Calculated properties

Within r2SCAN+rVV10, C$_{13}$H$_{24}$ClNO (P$\bar{1}$, triclinic) is found to have an effective hole mass along a direction 26 degrees from the crystallographic b axis of 46 m_e.
Within DFT (r2SCAN), TiSnO4 (Cmmm) is found to have an a-axis hole effective mass of 1.5 m_e, a b-axis hole mass m$_h$,b of 1.6 m_e and a c-axis hole mass m$_h$,c of 2.1 m_e.
CsY(SeO3)Cl2 (P21/c) was studied in r2SCAN+rVV10, where its hole eff. mass (6° from bc-plane normal) equals 8.5 m_e, its effective mass of holes at 6° to the c-axis equals 14 m_e and its b-axis hole mass m$_h$,b equals 14 m_e.
Within DFT (r2SCAN), Pu$_4$ZrO$_{10}$ (R$\bar{3}$m, rhombohedral) is found to have a hole effective mass in the ab plane of 6.0 m_e.
Within r2SCAN+rVV10, CsMnScSe$_3$ (Cmcm, orthorhombic) is found to have a b-axis hole mass m$_h$,b of 2.3 m_e, a c-axis hole mass m$_h$,c of 4.8 m_e and an a-axis hole effective mass of 8.5 m_e.
Within r2SCAN+U, In2TiF6 (P-3m1) is found to have a hole effective mass in the ab plane of 3.4 m_e and a c-axis hole mass m$_h$,c of 4.2 m_e.
Within r2SCAN+U, CaCmV$_2$O$_6$ (Pc, monoclinic) is found to have an effective mass of holes along c* of 3.1 m_e, an a-axis hole effective mass of 5.1 m_e and a b-axis hole mass m$_h$,b of 5.2 m_e.
LiBa$_2$Ge$_3$ (Fddd, orthorhombic) was studied in DFT (r2SCAN), where its b-axis hole mass m$_h$,b equals 0.89 m_e, its c-axis hole mass m$_h$,c equals 1.2 m_e and its a-axis hole effective mass equals 3.1 m_e.
BaY2MgO5 (Immm) was studied in DFT (r2SCAN), where its b-axis hole mass m$_h$,b equals 0.88 m_e, its a-axis hole effective mass equals 7.5 m_e and its c-axis hole mass m$_h$,c equals 11 m_e.
Within r2SCAN+U, NiCo$_2$Mn$_3$(PO$_4$)$_6$ (P1, triclinic) is found to have a hole eff. mass (7° from [11$\bar{1}$]) of 14 m_e, a hole eff. mass (20° from [1$\bar{1}$0]) of 22 m_e and an effective mass of holes at 19° to the c-axis of 33 m_e.
Within DFT (r2SCAN), SrCaTc$_2$O$_8$ (I$\bar{4}$, tetragonal) is found to have a hole effective mass in the ab plane of 5.0 m_e.
Ti$_2$IBrCl$_2$ (Pmn2$_1$, orthorhombic) was studied in r2SCAN+U+rVV10, where its b-axis hole mass m$_h$,b equals 6.3 m_e and its a-axis hole effective mass equals 7.8 m_e.
Within r2SCAN+rVV10, HgMnGa$_4$Se$_8$ (C2, monoclinic) is found to have a b-axis hole mass m$_h$,b of 1.9 m_e, a hole eff. mass (22° from [10$\bar{1}$]) of 2.2 m_e and a hole eff. mass (22° from [101]) of 2.7 m_e.
Zr$_{11}$VO$_{24}$ (Pmm2, orthorhombic) was studied in r2SCAN+U, where its a-axis hole effective mass equals 12 m_e.
Within r2SCAN+rVV10, Tl$_2$SiSeS$_2$ (P$\bar{1}$, triclinic) is found to have a hole effective mass at 5° from the a axis of 0.31 m_e, an effective mass of holes at 20° to the ac-plane normal of 2.7 m_e and a hole eff. mass (18° from [01$\bar{1}$]) of 3.4 m_e.
Cu$_2$ZnGeTeS$_3$ (Cm, monoclinic) was studied in DFT (r2SCAN), where its b-axis hole mass m$_h$,b equals 0.24 m_e, its hole effective mass at 9° from the c* axis equals 1.1 m_e and its hole effective mass at 9° from the a axis equals 12 m_e.